Simulation summary

According to r2SCAN meta-GGA, As$_{2}$B$_{5}$N$_{3}$ in Cm has a lattice constant a of 9.544 Å, a lattice constant b of 2.905 Å and a lattice constant c of 7.157 Å.
At the PET-OMat-S (machine-learned potential) level, Cu$_{3}$Pd$_{2}$Rh in P4/mmm shows a volume of 13.5 Å³ per atom.